bare TiN(100) versus amorphous SiO2 with 4.1 OH per nm², initial uptake of MoOF4 after the inhibitor acetylacetone (enol) (100 Pa; a layer with a one-molecule gap in each cell wherever it stays), precursor at 10 Pa by transition-state theory on r2SCAN+rVV10 (no better than guessing on published processes) (remark: this method missed its lab check on sticking probabilities; first steps on ideal surfaces, not a film's selectivity; one patch of a glass that a learned potential made; the slab has a lower form; this approach missed its lab check on selectivity; uptake on TiN(100) may be too high) -> log₁₀ of the uptake-rate ratio of TiN(100) to SiO2 at 250 °C 0.0, log₁₀ of the uptake-rate ratio of TiN(100) to SiO2 at 400 °C 0.5, log₁₀ of the uptake-rate ratio of TiN(100) to SiO2 at 550 °C 1.1